Calculated properties

Formula	Space group	Case	Method	Minimum F-Ta distance [Å]	Distance from F to the nearest ideal Ta lattice site [Å]
Ta	No. 229	interstitial F (F<sub>i</sub>), ground-state configuration, F adjacent to 6 Ta	r2SCAN	2.07	1.65